Computed values

Nb$_{8}$Ta (I4/mmm); r2SCAN; unscreened Drude plasma frequency ħω_p: 7.99 eV; smallest eigenvalue of the unscreened plasma frequency tensor: 7.72 eV; energy of the lowest-lying plasmon: 10.43 eV; −ε′/ε″ (633 nm): 0.11; solar-weighted absorptance of an optically thick sample: 31 %; VLT (10 nm film): 24 %
Sr6IrCu (C2/m); r2SCAN+rVV10; unscreened Drude plasma frequency ħω_p: 2.54 eV; smallest eigenvalue of the unscreened plasma frequency tensor: 2.39 eV; energy of the lowest-lying plasmon: 5.75 eV; −ε′/ε″ (633 nm): 0.64; solar-weighted absorptance of an optically thick sample: 43 %; VLT (10 nm film): 51 %
I$_{3}$PbTl (Cmcm); r2SCAN+rVV10; B$_{0}$: 22 GPa
IrMgPdSc (P4mm); r2SCAN; average partial charge on scandium by Bader partitioning: 1.61 e; average partial charge on magnesium by Bader partitioning: 1.60 e; average partial charge on iridium by Bader partitioning: -1.84 e; average partial charge on palladium by Bader partitioning: -1.37 e